With DFT-HSE06, we obtain for Nb4W5Mo (P4/mmm) a density of states within about 0.4 eV of the Fermi level of 0.481 states/eV per atom.